{"compound": "tetragonal CaNi2SiAs", "space_group": "I4mm", "system": "Ga dopant on an As site, 1-in-5 replacement", "method": "r2SCAN meta-GGA", "energy of substitution [eV]": 0.80}
{"compound": "tetragonal NbFeNi2", "space_group": "I4/mmm", "system": "vanadium dopant on a Nb site, 1-in-9 replacement", "method": "DFT (PBEsol)", "remark": "doubtful", "energy of substitution [eV]": 0.10}
{"compound": "monoclinic Sr2Au2Ge3", "space_group": "P21/m", "system": "Zn dopant on a Ge site (9-fold site), 1-in-12 replacement", "method": "HSE06 hybrid DFT", "energy of substitution [eV]": 0.04}
{"compound": "rhombohedral In2Ga2N3As", "space_group": "R3m", "system": "Pb dopant on an In site (4-fold site), 1-in-8 replacement", "method": "HSE06 hybrid DFT", "remark": "doubtful: it includes the strain energy of another functional's geometry", "energy of substitution [eV]": 2.41}
{"compound": "tiemannite (HgSe)", "system": "Sn dopant on a Hg site, 1-in-16 replacement", "method": "AM05", "energy of substitution [eV]": 0.24}
{"compound": "triclinic In6P3As2Sb", "space_group": "P1", "system": "Ge dopant on an As site, 1-in-6 replacement", "method": "SevenNet-l3i5+D3(BJ) (machine-learned potential)", "energy of substitution [eV]": 0.67}
{"compound": "tetragonal Ti5RhPd4", "space_group": "P4/mmm", "system": "W dopant on a Ti site (site 3 of 3), 1-in-20 replacement", "method": "r2SCAN meta-GGA", "energy of substitution [eV]": 1.51}
{"compound": "tetragonal Ti3WAl2", "space_group": "P4/mmm", "system": "Mo dopant on a W site, 1-in-4 replacement", "method": "DFT (PBEsol)", "energy of substitution [eV]": -0.23}
{"compound": "cubic Laves phase TaCo2", "system": "vanadium dopant on a Co site, 1-in-16 replacement", "method": "DFT (PBEsol)", "energy of substitution [eV]": -0.21}
{"compound": "orthorhombic Ga8P3As3Sb2", "space_group": "Amm2", "system": "Cd dopant on a Ga site (next to 4 As), 1-in-16 replacement", "method": "r2SCAN meta-GGA", "energy of substitution [eV]": 0.84}
{"compound": "tetragonal Li2BeSiTe4", "space_group": "I-4", "system": "Na dopant on a Li site (site 1 of 2), 1-in-8 replacement", "method": "PET-OMat-S+D3(BJ) (machine-learned potential)", "energy of substitution [eV]": 0.55}
{"compound": "LiNbO2", "space_group": "P63/mmc", "system": "Na substituting for Li, 1 in 8", "method": "rMS-RPBEl", "energy of substitution [eV]": 1.01}